Computed values

Compound	Space group	Functional	Result
Tl2HgNp3O12	C2/m	r²SCAN	minimum neptunium–oxygen bond distance d_min 1.79 Å; minimum mercury–oxygen bond distance d_min 2.01 Å; minimum thallium–oxygen bond distance d_min 2.74 Å
Sc3NiCu2Al3	No. 189	r²SCAN	electric field gradient (EFG) V_zz at aluminum nuclei 0.54 ×10²¹ V/m²; η of the EFG at Al 0.36; abs(C_Q) for Al 1.91 MHz; highest nuclear quadrupole resonance frequency of aluminum 0.561 MHz
HfRuRhGe	I-4m2	r²SCAN	electric field gradient (EFG) V_zz at hafnium nuclei -4.06 ×10²¹ V/m²; η of the EFG at Hf 0.00; abs(C_Q) for Hf 331 MHz; highest nuclear quadrupole resonance frequency of hafnium 70.8 MHz; electric field gradient (EFG) V_zz at ruthenium nuclei 3.31 ×10²¹ V/m²; η of the EFG at Ru 0.00
MgHf4SnC2	No. 187	r²SCAN	DOS(E_F) (with SOC) 0.31 per eV per atom
Ta5Rh	No. 65	r²SCAN	modulus of rigidity (G) 73.3 GPa; Young's modulus E 198 GPa; ν 0.35; mass per unit volume 16.2 g/cm^3; modulus of hydrostatic compression 221 GPa; A_U 0.24
La2Au3Ga4Sn	No. 115	r²SCAN	intraband plasma frequency 4.58 eV; v_F,rms 6.87 ×10⁵ m/s; ρ_0λ product 17.6 ×10⁻¹⁶ Ω m²; minimum plasma frequency 2.88 eV; largest principal plasma frequency 5.22 eV; figure of merit ρλ along the optimal transport axis 13.9 ×10⁻¹⁶ Ω m²
CrFeRh4Ga2	No. 123	r²SCAN	formation energy from the elements -0.53 eV per atom
Mg4NiIr	No. 123	r²SCAN	average volume per atom 16.6 A^3/atom
Hf2TiRh	No. 123	r²SCAN	density of states at the Fermi level 0.47 per eV per atom
SrZn2Bi2	No. 69	r²SCAN+rVV10	Sr-4d N(E_F) per eV per Sr atom 0.16; Zn-3d N(E_F) per eV per Zn atom 0.005; Bi-6s N(E_F) per eV per Bi atom 0.027; Bi-6p N(E_F) per eV per Bi atom 0.35
MgCd2(PO4)2	P-1	HSE	calculated electronic band gap 4.85 eV
LaIr2P	P6222	r²SCAN	resistivity–mean free path product along the worst axis 56.5 ×10⁻¹⁶ Ω m²
Au2CuAl	No. 119	r²SCAN	minimum gold–aluminum bond distance d_min 2.70 Å; minimum gold–copper bond distance d_min 2.70 Å
C5H6N3NaO7	P21/m	r²SCAN+rVV10 shifted to the HSE06 gap	static index of refraction (electronic only) 1.79; optical permittivity ε_opt 3.21; n at 589 nm 1.87; static electronic birefringence 0.498; birefringence at 589 nm 0.599; Abbe coefficient 12
PdZr2S4	No. 227	r²SCAN	L* (CIELAB colour) 69; a* 6; yellowness (b*) 4; CIE 1976 a,b chroma 7
Sr2Mg3In2	No. 12	r²SCAN	electric field gradient (EFG) V_zz at strontium nuclei 2.84 ×10²¹ V/m²; η of the EFG at Sr 0.82; abs(C_Q) for Sr 21.0 MHz; highest nuclear quadrupole resonance frequency of strontium 3.30 MHz; electric field gradient (EFG) V_zz at indium nuclei 8.63 ×10²¹ V/m²; η of the EFG at In 0.20